Calculated properties

Calculations on V_Sb in trigonal BiSnSbO6 (space group P312) (under the most favorable growth conditions for the defect) with r2SCAN with HSE06 band edges (remark: further charges may be stable) yield a midgap formation energy of 5.01 eV.
Calculations on tetragonal FeSb2O6(001) (space group P4_2/mnm) (outermost layer a half layer of FeO2, subsurface SbO2) with r²SCAN yield a work function Φ of 5.48 eV.
Calculations on F_O in orthorhombic ZnInGaO4 (IGZO) (space group Cmcm) (frac. coords [0, 0.24, 0.51], Wyckoff symbol 8f) with HSE06 yield a transition level ε(+/0) measured from the VBM of 2.72 eV and a transition level ε(+/0) measured down from the CBM of 0.02 eV.
With r2SCAN+rVV10, we obtain for monoclinic Ca3LaNi2 (space group C2/m) an exfoliation energy (E_exf) of 64.2 meV Å⁻², an energy per atom required to isolate a layer from the bulk of 252 meV atom⁻¹, an exfoliation energy relative to a lower-energy bulk stacking of 64.4 meV Å⁻², a monolayer density of states at the Fermi level of 0.70 per eV per atom and a Φ_monolayer of 2.94 eV.